Simulation summary

[r2SCAN] N diffusion along the Σ11 (113)[1-10] symmetric tilt grain boundary in bcc Mo (remark: this method missed its lab check): N interstitial migration barrier along [11̄0] = 1.31 eV, N interstitial migration barrier along [332̄] = 3.35 eV
[r2SCAN] diffusion of N along the Σ9 (221)[11̄0] symmetric tilt grain boundary of fcc Rh (remark: this method missed its lab check): N interstitial migration barrier along [11̄0] = 0.67 eV, N interstitial migration barrier along [114̄] = 1.54 eV
[RPBE] nitrogen diffusing through bulk copper (remark: the same calculation in r2SCAN missed its lab check): E_mig (interstitial N) = 0.86 eV
[RPBE] N diffusion along the coincidence interface of Cu(111) with N-terminated TiN(111), matched at 4:3 surface cells, rotated by 30°, TiN strained by -2.4% and -2.4% (remark: the same calculation in r2SCAN missed its lab check; an idealized interface): N interstitial migration barrier along [1̄01] = 0.82 eV, N interstitial migration barrier along [12̄1] = 0.82 eV